DFT results

At the r2SCAN level, CuMg<sub>3</sub>Pt<sub>2</sub>Y<sub>3</sub> (P-62m, #189) shows a mean Bader charge on yttrium atoms of 1.62 e, a mean Bader charge on magnesium atoms of 1.35 e, a mean Bader charge on platinum atoms of -2.92 e and a mean Bader charge on copper atoms of -3.05 e. According to r2SCAN, Ca2Pd (Pnma) has a mean Bader charge on calcium atoms of 1.24 e and a mean Bader charge on palladium atoms of -2.47 e. According to r2SCAN+U+rVV10, ClHOV (R3m, #160) has a mean Bader charge on vanadium atoms of 1.50 e, a mean Bader charge on oxygen atoms of -1.33 e, a mean Bader charge on hydrogen atoms of 0.59 e and a mean Bader charge on chlorine atoms of -0.75 e. According to r2SCAN, Cr<sub>2</sub>Se<sub>4</sub>V (C2/m, #12) has a mean Bader charge on chromium atoms of 1.24 e, a mean Bader charge on vanadium atoms of 1.25 e and a mean Bader charge on selenium atoms of -0.94 e. At the r2SCAN+rVV10 level, Rb3Y3TiSe8 (R-3m) shows a mean Bader charge on rubidium atoms of 0.80 e, a mean Bader charge on yttrium atoms of 1.96 e, a mean Bader charge on titanium atoms of 1.80 e and a mean Bader charge on selenium atoms of -1.26 e. According to r2SCAN, Fe<sub>4</sub>P<sub>12</sub>Pa (Im-3, #204) has a mean Bader charge on protactinium atoms of 1.88 e, a mean Bader charge on iron atoms of 0.26 e and a mean Bader charge on phosphorus atoms of -0.24 e. According to r2SCAN, La2Pt3GaGe4 (P-4m2) has a mean Bader charge on lanthanum atoms of 1.62 e, a mean Bader charge on platinum atoms of -1.24 e, a mean Bader charge on gallium atoms of 0.11 e and a mean Bader charge on germanium atoms of 0.09 e. According to r2SCAN, AgMg<sub>5</sub>S<sub>6</sub> (C2/m, #12) has a mean Bader charge on silver atoms of 0.59 e, a mean Bader charge on magnesium atoms of 1.71 e and a mean Bader charge on sulfur atoms of -1.52 e. At the r2SCAN level, La<sub>5</sub>SeSn<sub>3</sub> (P6<sub>3</sub>/mcm, #193) shows a mean Bader charge on lanthanum atoms of 1.38 e, a mean Bader charge on tin atoms of -1.86 e and a mean Bader charge on selenium atoms of -1.34 e. At the r2SCAN level, BiGe<sub>2</sub>La<sub>5</sub> (I4/mcm, #140) shows a mean Bader charge on lanthanum atoms of 1.11 e, a mean Bader charge on germanium atoms of -1.86 e and a mean Bader charge on bismuth atoms of -1.82 e. At the r2SCAN level, CoNSr (P4<sub>2</sub>/mmc, #131) shows a mean Bader charge on strontium atoms of 1.40 e, a mean Bader charge on cobalt atoms of 0.17 e and a mean Bader charge on nitrogen atoms of -1.57 e. According to r2SCAN, PdPtSe2 (P-4m2) has a mean Bader charge on palladium atoms of 0.21 e, a mean Bader charge on platinum atoms of 0.07 e and a mean Bader charge on selenium atoms of -0.14 e.